Simulation summary

At the r2SCAN on HSE06 geometries level, the (Nb(Zr) + Vac(O)) complex in monoclinic zirconium dioxide (charge 0, spin 1/2, on the O site with 4 Zr at a mean 2.21 Å, about C1 symmetry, nucleus: Zr with 7 O at 2.05 to 2.28 Å, 3.41 Å from the atom with the most spin) shows a N↑ − N↓ in the atom's Voronoi cell of 0.010 electrons.
According to r2SCAN+rVV10, a shorted capacitor of tetragonal (P4mm) PbTiO3 (001) between Rh(001) electrodes (16 cation planes thick, ending in TiO2 below and PbO above, fcc Rh strained to fit the film, abrupt single-domain model) (remark: not checked against measurements; carriers spilled into the film in r2SCAN+rVV10, so barriers and fields reflect a pinned band edge, not the interface; such voltages were far off in lab checks, mostly with the wrong sign) has a built-in bias Vbi (TE minus BE electron barrier, D = 0) of 0.78 V.
At the DFT (r2SCAN) level, interstitial oxygen near the interface between amorphous SiO2 and the underlying amorphous InGaZnO4 (5.1 Å into the amorphous InGaZnO4 from interface 1, bonded to 1 O at charge +2, bonded to 1 Ga + 1 In + 1 Zn at charge 0, Fermi level at the VBM of amorphous InGaZnO4, against O2 molecules) (remark: one site in one model; includes a wider rearrangement of the stack; not converged with the cell's size; its depth differs with its charge; not checked against measurements) shows a formation energy (q = +2) of -0.29 eV.
At the DFT (r2SCAN) level, La at an Zr site in a-Zr41Si11N48 (mean over sites) (remark: not checked against measurements; a learned potential made the glass; sites were chosen for an easy hop of the host's atom) shows an energy barrier for hopping into an adjacent Zr vacancy of 1.28 eV.
At the DFT (LDA) level, monoclinic P21/c ZrO2 with 1.56% anion-site C doping and 1.56% of O sites vacant for charge compensation (stress-free, Zr32CO62 cell) (remark: not checked against measurements) shows a minimum pseudocubic lattice parameter of 5.100 angstrom, a middle pseudocubic lattice parameter of 5.175 angstrom and a longest pseudocubic lattice parameter of 5.262 angstrom.
According to transition-state theory on r2SCAN+rVV10 with PBEsol's prefactor, a single Ir atom adsorbed at an A-type, square-microfaceted step of Hf(0001) (remark: this method missed its lab check on barriers; the program warned about an electronic state; the slab's magnetism may be an artefact; the prefactor is assumed, and may be tenfold off) has a step-down hop rate per path at 25 °C of 0.025 s⁻¹, a step-down hop rate per path at 100 °C of 17 s⁻¹, a step-down hop rate per path at 250 °C of 28000 s⁻¹ and a step-down hop rate per path at 400 °C of 1.7e+06 s⁻¹.
According to rev-vdW-DF2 on r2SCAN+rVV10 geometries, one He atom in a-CaMgSi2O6 (at one cell's lowest site, centred 2.6 Å from the nearest atom of the undisturbed glass, closest contact He to O 2.65 Å) (remark: not checked against measurements; a learned potential made the glass) has a ΔE_sol (free gas → dissolved state, negative if exothermic) of 0.04 eV.
At the PBEsol ΔSCF on r2SCAN geometries level, the (N(O) + P(Ge)) complex in α-quartz germania (charge 0, atom: P with 1 N at 1.54 Å and 3 O at 1.58 to 1.59 Å, part of the defect) (remark: such values missed their lab check, which had only other elements) shows a P 2p core-level binding energy shift relative to substitutional P on the Ge site in charge state +1 of -1.95 eV.